## Ca1 Ga2 N3 P1 Si1 (space group Cm, no. 8)
r2SCAN+D4 results
remark: doubtful: it includes the strain energy of another functional's geometry
CaGa2SiN4–CaGa2SiP4 mixing energy (I-42m endmembers as reference): 107.8 meV/atom